{"formula": "amorphous InGaZnO4", "case": "Ga atom (bonded to 4 O; 3.98 Å from the defect) at interstitial H (charge -1; as H on metal; nearest metals Zn at 1.7 Å, Ga at 1.7 Å, Ga at 3.1 Å, In at 3.4 Å and In at 3.4 Å)", "xc": "r²SCAN", "remark": "such values missed their lab check; a learned potential made the glass; usually not the lowest form at this charge; includes a lasting rearrangement of the glass", "NQCC C_Q for Ga-71 [MHz]": 11.4, "asymmetry parameter η of the electric field gradient tensor": 0.73}